Computed values

TiTa3Co8Ga3Si (Pm-3m, No. 221); r2SCAN, from the Fermi surface; mean plasma frequency 2.90 eV
CaCu5-type ThCo5; r2SCAN, from the Fermi surface; mean plasma frequency 3.30 eV
dinickel silicide (Ni2Si) (P-62m, No. 189); r2SCAN, from the Fermi surface; mean plasma frequency 4.02 eV [lab value: Ni2Si (Pnma): plasma energy = 2.4 eV (optical)]
rhodium aluminide (RhAl) (Pnma, No. 62); r2SCAN, from the Fermi surface; mean plasma frequency 5.20 eV